DFT results

Crystal & Symmetry & System & Functional & Remark & Result & measured \\
\hline
InGaSe2 & P63mc & sheet, 3 layers & HSE06@PBE & - & calculated E_gap 1.4 eV & - \\
lanthanum aluminum gallium oxide La3AlGa2O9 & P-3m1 & - & SevenNet-l3i5 (machine-learned potential) & - & max. Γ phonon freq. (computed cell) 748.2 cm-1 & - \\
rhombohedral B4C & - & neutral C vacancy defect (VC) (2-fold site), 60-site supercell, μ_C at the C-rich limit & DFT (LDA) & doubtful: it includes the strain energy of another functional's geometry & ΔEf 0.7 eV & - \\
wurtzite CdS & - & - & DFT-PBEsol & doubtful & mean clamped-ion dielectric constant 6.293; directionally averaged long-wavelength refractive index 2.509 & electronic permittivity 5.3, refractive index 2.506 (greenockite, at 589 nm) \\
indium gallium oxide InGa3O6 & Cm & - & TPSS & - & calculated width of the largest electronic gap close to EF 2.066 eV; calculated E_LUMO − E_HOMO 2.066 eV & (In0.25Ga0.75)2O3 (alloy): band gap 4.55 eV (PLD film) \\
NaSbSeTe & R3m & - & DFT-PBEsol & doubtful & ε(0) 48 & - \\
strontium titanium tin oxide Sr2TiSnO6 & I4/m & (1 0 0) slab, 5.6-Å-thick slab & HSEsol & - & calculated E_gap 4.5 eV & - \\
manganese phosphide MnP & - & (100)-cut slab, thickness ≈ 8 Å, As substituted for the outermost P & DFT (LDA) & doubtful & mean density of states in a window of roughly ±0.2 eV centred on EF 0.931 states/eV per atom; spin polarization around the Fermi energy -4.03 %; highest spin moment of any atom 1.103 μB & - \\